DFT-r2SCAN predicts that an O atom (bonded to 1 In, 1 Ga and 1 Zn; 3.46 Å from the defect) at an O vacancy (charge +2; the missing O was bonded to 2 Ga and 1 Zn; nearest metals Ga at 2.1 Å, Ga at 2.7 Å, Zn at 2.7 Å, Ga at 3.4 Å and Zn at 3.9 Å) in amorphous InGaZnO4 (cooled at 270 K/ps) (remark: not checked against measurements; a learned potential made the glass; without the cell's charged background, about 0.2 eV higher per unit of positive charge; with the core hole its sign may differ) has a ΔEB(O 1s, initial state) with respect to the pristine-film O average of -0.22 eV and an O 1s binding energy shift without final-state effects, relative to the same atom in the absence of the defect of 0.29 eV.